First-principles data

- BaPd2Sb2 (I4/mmm): r2SCAN density of states within about 0.2 eV of the Fermi energy 0.403 states/eV per atom
- La₂Pd₄Al₃Si (P4̄m2), +2.4% biaxial strain parallel to (100), zero out-of-plane strain: optB88-vdW (remark: doubtful) density of states within about 0.2 eV of the Fermi energy 0.634 states/eV per atom